β-Si3N4(0001) with 6.0 NH2 and 6.0 NH per nm², band of the Si-C stretch of CH2 bonded to C and Si (mixed with the skeletal bend at Si bonded to C, two Cl and N; 2 modes per cell) at the reacting site after the step N-H* + Si(nPr)Cl3 → N-Si(nPr)Cl2* + HCl, 1.5 nm² cell by DFT (PBEsol) (remark: not checked against measurements; the product may have lower forms) => infrared intensity (per cell, field normal to the surface) 0.2 km/mol
(2×1) Si(001) with H termination everywhere else, band of the umbrella of GeH3 bonded to Si (mixed with the umbrella of GeH3 bonded to Ge; one mode per cell) at the reacting site after the step Ge2H6(g) → GeH3* + GeH3* (at neighbouring atoms of two dimers in one row (bare Si and bare Ge)), 2.4 nm² per periodic cell by rev-vdW-DF2 (remark: not checked against measurements; the product may have lower forms) => infrared intensity (per cell, field normal to the surface) 160 km/mol
amorphous SiO2 with 4.1 OH per nm², band of the rock of CH3 bonded to N (mixed with the rock of CH3 bonded to C; the lower in wavenumber of 2 such; 4 modes per cell) at the reacting site before the step O-H* + O-Hf(NEtMe)3* → (O)2Hf(NEtMe)2* + HNEtMe (earlier: Hf(NEtMe)4 binds at O-H and loses NEtMe as HNEtMe), 1.5 nm² cell by DFT (PBEsol) (remark: not checked against measurements; one small patch, and a learned potential made the glass) => infrared intensity (per cell, field normal to the surface) 3.7 km/mol
hydroxylated wurtzite ZnO(10-10) slab bearing 3.0 terminal OH groups, 3.0 bridging OH groups and 3.0 H2O molecules per square nanometer, band of the scissor of OH2 bonded to Zn (4 modes per cell), 1.3 nm² per periodic cell by DFT (PBEsol) (remark: not checked against measurements) => infrared intensity (per cell, field normal to the surface) 3.1 km/mol
amorphous Al2O3 surface with 7.2 OH groups per nm², band of the Al-O stretch of OH bonded to Al (the highest in wavenumber of 3 such; one mode per cell), 1.1 nm² per periodic cell by DFT (PBEsol) (remark: not checked against measurements; one small patch, and a learned potential made the glass) => infrared intensity (per cell, field normal to the surface) 40 km/mol
hydroxyl-terminated monoclinic HfO2(-111) with 2.3 terminal and 2.3 bridged OH per nm², band of the antisymmetric C-H stretch of CH2 bonded to C and S (mixed with the antisymmetric C-H stretch of CH3 bonded to C; one mode per cell) at the reacting site after the step OH* + EtSH → SEt* + H2O, 1.3 nm² per periodic cell by rev-vdW-DF2 (remark: not checked against measurements; the product may have lower forms) => infrared intensity (per cell, field normal to the surface) 2.3 km/mol
Ge(110) surface with all other sites capped by H, band of the symmetric Si-Cl stretch of Cl bonded to Si (one mode per cell) at the reacting site after the step SiH2Cl2(g) → SiHCl2* + H* (at two bonded surface atoms (bare Ge and bare Ge)), 1.4 nm² per periodic cell by DFT (PBEsol) (remark: not checked against measurements; the product may have lower forms) => infrared intensity (per cell, field normal to the surface) 35 km/mol
a-Si2N2O surface model with a mixed termination of NH2 at 1.7/nm², OH at 3.4/nm² and NH at 3.4/nm², band of the O-H stretch of hydrogen-bonded OH bonded to Si (the higher in wavenumber of 2 such; one mode per cell), 1.2 nm² per periodic cell by DFT (PBEsol) (remark: not checked against measurements; one small patch, and a learned potential made the glass; rough, from few k-points) => infrared intensity (per cell, summed over both in-plane directions) 330 km/mol
clean Si0.75Ge0.25(001)-2×1, band of the Si-H stretch of SiH bonded to two Cl and Si (one mode per cell) at the reacting site after the step SiH2Cl2(g) → SiHCl2* + H* (at the two atoms of one dimer (bare Si and bare Si)), 2.4 nm² cell by DFT (PBEsol) (remark: not checked against measurements; the product may have lower forms) => infrared intensity (per cell, field normal to the surface) 0.6 km/mol
hydroxylated bixbyite In2O3(111) surface with 3.4 bridging OH/nm², band of the O-H stretch of OH bonded to three In (one mode per cell) at the reacting site before the step O-H* + MoO2Cl2 → O-MoO2Cl* + HCl, 1.8 nm² per periodic cell by DFT (PBEsol) (remark: not checked against measurements; rough, from few k-points) => infrared intensity (per cell, summed over both in-plane directions) 1.0 km/mol
AlN(10-10) with all Al on-top sites singly occupied by NH2 and all N on-top sites by H, band of the Al-N stretch of NH bonded to Al and Hf (mixed with the Hf-N stretch of NH bonded to Al and Hf; wag of NH2 bonded to Al and Hf; one mode per cell) at the reacting site after the step N-H* + HfCl4 → N-HfCl3* + HCl, 0.9 nm² per periodic cell by HSE06-D3(BJ) (remark: not checked against measurements; the product may have lower forms) => infrared intensity (per cell, field normal to the surface) 43 km/mol
GaN(0001), with NH2 on three in four of the top Ga atoms and NH3 on the rest, band of the antisymmetric N-H stretch of weakly hydrogen-bonded NH2 bonded to Ga (the lower in wavenumber of 2 such; 3 modes per cell), 1.0 nm² cell by DFT (PBEsol) (remark: not checked against measurements; the slab has an unscreened polarization field) => infrared intensity (per cell, field normal to the surface) 0.0 km/mol
diamond C(111):H surface (one H per top-layer C), band of the skeletal bend at Mo bonded to C, Cl and two O (mixed with the Mo-Cl stretch of Cl bonded to Mo; one mode per cell) at the reacting site after the step C-H* + MoO2Cl2 → C-MoO2Cl* + HCl, 0.9 nm² per periodic cell by DFT (PBEsol) (remark: not checked against measurements; the product may have lower forms; less sure, as it couples to atoms that were held) => infrared intensity (per cell, field normal to the surface) 3.2 km/mol
clean Si0.25Ge0.75(001)-2×1, band of the antisymmetric deformation of SiH3 bonded to Si (2 modes per cell) at the reacting site after the step SiH4(g) → SiH3* + H* (at the two atoms of one dimer (bare Si and bare Si)), 2.5 nm² cell by DFT (PBEsol) (remark: not checked against measurements; the product may have lower forms) => infrared intensity (per cell, field normal to the surface) 2.7 km/mol
hydroxylated MgO(111), with 13.1 bridging OH per nm², band of the symmetric C-H stretch of CH3 bonded to Si (3 modes per cell) at the reacting site after the step O-H* + SiMe3(NMe2) → O-SiMe3* + HNMe2, 0.9 nm² cell by DFT (PBEsol) (remark: not checked against measurements; the product may have lower forms) => infrared intensity (per cell, field normal to the surface) 2.1 km/mol